Calculated properties

According to one-shot HSE06 on r²SCAN+rVV10 orbitals and geometries, a free-standing (-101) film of 8 cation layers cut from monoclinic (P21/c) ZrO2 (with 5 H2O taken up on each face per 35 Å² cell) (remark: not checked against measurements) has an energy measured from the monoclinic (P21/c) bulk and a reservoir of free H<sub>2</sub>O at 0 K of -165.6 meV per cation.